First-principles data

[Cu(C$_{5}$H$_{8}$NO$_{2}$)(H$_{2}$O)$_{3}$]⁺ in aqueous solution (square pyramidal, doublet, ligand bound by 1 amine N and 1 carboxyl O; ligand, in any protonation state: L-prolinate) was studied in B3LYP-D4/C-PCM with 12 explicit outer waters, where its mean coordination bond length ⟨Cu–O(carboxyl)⟩ equals 1.987 Å, its average Cu–N(amine) bond length equals 2.018 Å, its mean copper–oxygen distance for inner-sphere water ligands equals 2.154 Å, its H-bond count with outer waters (solute as donor) equals 7 and its number of solute–outer water hydrogen bonds with the solute as acceptor equals 3.